With r2SCAN+D3(BJ), we obtain for Tl2TeS4 (C2/m) a density of 5.930 g/cm³, a mean distance to the nearest neighbour of 2.530 Å, a lattice constant a of 12.06 Å, a lattice constant b of 3.906 Å, a lattice constant c of 9.503 Å and a β of the conventional cell of 123.8 °. Calculations on HfFeH (Pmma) with rVV10 yield a lowest optical phonon at the zone centre (negative if imaginary) of 98.26 cm⁻¹. Calculations on Mn2Pd3Al (P4mm) (spins alternating (110) planes) with GGA-PBEsol yield a density of 8.839 g/cm³ and a mean distance to the nearest neighbour of 2.573 Å. Calculations on InAlPSb (P21/m) with GGA-PBEsol yield a volume of 22.1 Å³/atom. With HSE, we obtain for Sr4TaSbN2O6 (Amm2) a calculated smallest direct gap of 4.044 eV and a median energy of the optical transitions of 9.866 eV. With PET-OMat-S (machine-learned potential), we obtain for Fe2Co2Pd4As3P (Fmm2) (+1.2% shear strain between [010] and [001]) an energy relative to the unstrained cell of 0.067 meV/atom and a shear stress of 0.216 GPa. Calculations on Sr2BO3Br (P321) with DD-r2SCANH yield a calculated smallest direct gap of 5.795 eV. With optPBE-vdW, we obtain for TeS2 (R-3m) a volume of 26.2 Å³/atom.